hexagonal La2O3 (space group P-3m1), Cr on La's site | DD-RSH-CAM (remark: this method missed its lab check) | highest stable charge 3 e | lowest stable charge -3 e
α-Ga2O3, nickel atom occupying a gallium lattice site | r2SCAN with HSE06 band edges (remark: a further charge may be stable; this method missed its lab check) | highest stable charge 1 e | lowest stable charge -1 e
cubic BAs (space group F-43m), C on B's site | DFT-HSE06 (remark: a further charge may be stable; this method missed its lab check) | highest stable charge 1 e | lowest stable charge 0.00 e
rutile MgF2 (space group P42/mnm), interstitial B | DFT-HSE06 (remark: a lower state may be missing; this method missed its lab check) | highest stable charge 3 e | lowest stable charge -1 e
cubic AlAs, barium atom occupying an aluminum lattice site | DD-RSH-CAM (remark: this method missed its lab check) | highest stable charge 1 e | lowest stable charge -1 e
β-N4Si3 (space group P63/m), tin atom occupying a silicon lattice site | r2SCAN with HSE06 band edges | highest stable charge 0.00 e | lowest stable charge -2 e
HfZrO4 (space group Cmmm), C on Zr's site | r2SCAN with HSE06 band edges (remark: the carriers may be the host's own; a charge may not be stable) | highest stable charge 4 e
bixbyite O3Y2, molybdenum atom occupying an yttrium lattice site, 8a site, CN = 6 (O), d_avg = 2.28 Å | DD-RSH-CAM | highest stable charge 3 e